Calculated properties

β-Ti3Au (Pm-3n)
functional: r²SCAN
lattice constant a: 5.087 Å
density: 8.593 g/cm³
mean distance to the nearest neighbour: 2.618 Å
mean distance from Au to its 12 nearest neighbours: 2.844 Å
experimental value: a = 5.094 Å (A15)